DFT results

Formula; Symmetry; Functional; Result
AlGeLa; P6_3/mmc; r2SCAN; "Ge 4s electron count per atom (filled states) 1.2; Ge 4s-band center vs. E_F (occupied states) -9.64 eV; Ge 4p electron count per atom (filled states) 3.0; Ge 4p-band center vs. E_F (occupied states) -3.35 eV"
AcF8InNa2; P2/m; r2SCAN; "Ac 5f electron count per atom (filled states) 0.4; actinium 5f band centre (filled states only, valence band top at zero) -1.74 eV; F 2p electron count per atom (filled states) 5.6; fluorine 2p band centre (filled states only, valence band top at zero) -1.49 eV"
BrCu2IO4Ra4; P2/m; r²SCAN+rVV10; "Br 4p electron count per atom (filled states) 5.8; bromine 4p band centre (filled states only, valence band top at zero) -3.16 eV"
Al2Na3ScSe6; C2/m; r2SCAN; "Sc 3d electron count per atom (filled states) 1.5; Al 3p electron count per atom (filled states) 1.7; Se 4p electron count per atom (filled states) 4.9; selenium 4p band centre (filled states only, valence band top at zero) -2.02 eV"
AgF6RbTi; P312; r2SCAN; "Rb 4p electron count per atom (filled states) 6.0; rubidium 4p band centre (filled states only, valence band top at zero) -8.61 eV; Ag 4d electron count per atom (filled states) 10; silver 4d band centre (filled states only, valence band top at zero) -0.50 eV; Ti 3d electron count per atom (filled states) 1.7; titanium 3d band centre (filled states only, valence band top at zero) -4.91 eV"
Ca2CuO6Ta; P2_1/m; r2SCAN; "Cu 3d electron count per atom (filled states) 9.1; Cu 3d-band center vs. E_F (occupied states) -2.79 eV; Ta 5d electron count per atom (filled states) 2.4; Ta 5d-band center vs. E_F (occupied states) -4.13 eV; O 2p electron count per atom (filled states) 5.1; O 2p-band center vs. E_F (occupied states) -2.54 eV"
Ba4Ir2O10Ru; Cmc2_1; r2SCAN; "Ba 5p electron count per atom (filled states) 5.9; barium 5p band centre (filled states only, valence band top at zero) -12.27 eV; Ru 4d electron count per atom (filled states) 5.8; ruthenium 4d band centre (filled states only, valence band top at zero) -4.47 eV; Ir 5d electron count per atom (filled states) 6.8; iridium 5d band centre (filled states only, valence band top at zero) -3.70 eV"
HfMg3Rh4; R-3m; r2SCAN; "Hf 5d electron count per atom (filled states) 2.9; Hf 5d-band center vs. E_F (occupied states) -2.96 eV; Rh 4d electron count per atom (filled states) 8.7; Rh 4d-band center vs. E_F (occupied states) -2.25 eV"